DFT results

Calculations on the model's only N atom bonded to four Ti and one Si in the electrode in a stack of amorphous SiO2 layer between (001)-oriented TiN electrodes with an additional 1.7 oxygen atoms per square nanometre with PBEsol on r2SCAN geometries (remark: atoms' shifts narrowly missed their lab check; one small model of the interface) yield an initial-state N 1s CLS vs. the electrode-interior average of -0.59 eV.